Computed values

compound  symmetry  case  method  remark  result
monoclinic InGaZnO<sub>4</sub>  P2/m  Mg<sub>Zn</sub>–Li<sub>Zn</sub>, Ga and Zn ordered in rows, charge -1, atom: Mg with 5 O at 1.96 to 2.15 Å, part of the defect  r²SCAN  -  Mg Bader charge q (ground state) 1.67 e
excess Mg atom in non-crystalline Ta<sub>50</sub>Si<sub>20</sub>N<sub>30</sub>  -  optimized from starting points in the largest free-volume pockets, avg. over sites  r²SCAN  a learned potential made the glass  Q<sub>B</sub>(Mg) at the TS of the lowest-E<sub>a</sub> hop 1.60 e; Bader volume of Mg at the saddle point of the lowest-barrier hop 5.2 Å³; on-site magnetic moment of magnesium at the saddle point of the lowest-activation-energy hop 0.0 Bohr magnetons; distance between Mg and the closest neighboring atom at the saddle point of the lowest-barrier jump 2.05 Å
one magnesium atom on an unsupported, defect-free monolayer of GaSe  -  at the relaxed adatom position  r2SCAN+rVV10  -  Bader charge of Mg 0.21 e; Hirshfeld-partitioned spin magnetization on Mg 0.00 Bohr magnetons; M<sub>tot</sub> 0 Bohr magnetons; shortest magnesium–selenium distance 3.58 Å
interstitial Mg solute atom in hydrogenated amorphous silicon carbonitride SiCN:H (39% H)  -  q = 0, average of the lowest-energy sites of the cells  r²SCAN  the glass is a bond-switching model  Bader charge of Mg 1.67 e; M<sub>tot</sub> 0 Bohr magnetons
excess Mg atom in non-crystalline Ti<sub>42</sub>Si<sub>8</sub>N<sub>50</sub>  -  optimized from starting points in the largest free-volume pockets, avg. over sites  r²SCAN  a learned potential made the glass  Q<sub>B</sub>(Mg) at the TS of the lowest-E<sub>a</sub> hop 1.68 e; Bader volume of Mg at the saddle point of the lowest-barrier hop 5.4 Å³; on-site magnetic moment of magnesium at the saddle point of the lowest-activation-energy hop 0.0 Bohr magnetons; distance between Mg and the closest neighboring atom at the saddle point of the lowest-barrier jump 2.00 Å
excess Mg atom in non-crystalline Ta<sub>2</sub>N  -  optimized from starting points in the largest free-volume pockets, avg. over sites  r²SCAN  a learned potential made the glass  net atomic charge of Mg at its resting site from Bader analysis 1.59 e; Bader volume of Mg at rest 5.0 Å³; on-site magnetic moment of magnesium in its relaxed configuration 0.0 Bohr magnetons; nearest-neighbour distance from Mg at its equilibrium position 2.06 Å
sandwich of non-crystalline HfO<sub>2</sub> between TiN(001) slabs (oxygen content raised by 5.2 atoms per nm²)  -  added Mg atom (bonded to 5 O at 1.91 to 2.08 Å; 3.1 Å into the amorphous HfO2 from the electrode's outer plane) at Mg on Hf's site (3.1 Å into the amorphous HfO2 from the electrode's outer plane) in a stack  r²SCAN  one small model of the interface; the stack has a lower, rebuilt form  q<sub>Bader</sub>(Mg) in the ground state 1.77 e; occupancy gain of the atom carrying the core hole (states within about ±1 eV of E<sub>F</sub>) 0.00
one Mg atom on free-standing pristine monolayer 1T-HfS2  -  where it lands  r2SCAN+rVV10  -  Bader charge of Mg 1.68 e; shortest magnesium–sulfur distance 2.34 Å
tetragonal WSi<sub>2</sub>  I4/mmm  point defect Mg<sub>Si</sub>  r²SCAN  -  Bader charge on Mg 1.58 e; Mg magnetic moment 0.0 Bohr magnetons; Ω<sub>rel</sub> 4.8 Å³; closest Mg-Si contact 2.58 Å; closest Mg-W contact 2.66 Å
adsorbate-free Ir(111)  -  Mg atom (bonded to 4 C, and to 3 Ir of the surface) of intact adsorbed MgCp2, surface coverage 0.98 nm⁻²  r2SCAN on r2SCAN+rVV10 geometries  partly dissociated, with a bond stretched by over 18%  ground-state q<sub>Bader</sub>(Mg) 1.61 e; Bader charge on Mg in the core-hole state, including the charge of the hole 1.65 e; increase in the adsorbate's Bader electron population with the core hole (an overestimate of the charge transfer) 0.94
cubic Pt  Fm-3m  magnesium on a platinum site at a coherent twin boundary (CTB) on (111)  r²SCAN  -  net atomic charge of Mg from Bader analysis, site nearest the fault plane 1.66 e; d<sub>NN</sub>(Mg), site closest to fault plane 2.768 Å; magnesium Bader net charge away from the fault (bulk-like site) 1.66 e; nearest-neighbor distance of Mg far from the fault 2.757 Å; relaxation volume at a bulk-like site far from the fault plane -0.6 Å³
rocksalt MgO  -  point defect Al<sub>Mg</sub>, charge +1, atom: Mg with 6 O at 2.09 to 2.26 Å, 4.2 Å from the defect  r²SCAN  -  Mg Bader charge q (ground state) 1.67 e; change in Mg Bader charge relative to the perfect crystal 0.00 e
an extra Mg atom in hydrogenated amorphous silicon nitride (SiN:H) with 20% H  -  charge 0, mean over cells  r²SCAN  the glass is a bond-switching model  Bader atomic charge of Mg at the TS of the hop 1.52 e; M<sub>tot</sub> (migration transition state) 0 Bohr magnetons; NN distance of Mg (migration transition state, TS) 1.88 Å; elastic strain energy of the glass network at the migration transition state 5.32 eV
wurtzite ZnO  P63mc  Li on Zn's site next to Mg on Zn's site, charge -1, atom: Mg with 4 O at 1.92 to 1.98 Å, part of the defect  r²SCAN  -  Mg Bader charge q (ground state) 1.66 e
Rh  Fm-3m  Mg on Rh's site at the top of the slip by 1/6[11-2] on (111)  r²SCAN  -  net atomic charge of Mg from Bader analysis, site nearest the fault plane 1.61 e; d<sub>NN</sub>(Mg), site closest to fault plane 2.651 Å; magnesium Bader net charge away from the fault (bulk-like site) 1.61 e; nearest-neighbor distance of Mg far from the fault 2.696 Å; relaxation volume at a bulk-like site far from the fault plane 1.5 Å³
single Mg atom on freestanding 1H-phase WSe<sub>2</sub> monolayer with two Se vacancies on opposite faces at nearest sites  -  at the relaxed adatom position  r2SCAN+rVV10  -  Bader charge of Mg 1.54 e; Hirshfeld-partitioned spin magnetization on Mg 0.00 Bohr magnetons; M<sub>tot</sub> 0 Bohr magnetons; shortest magnesium–tungsten distance 2.76 Å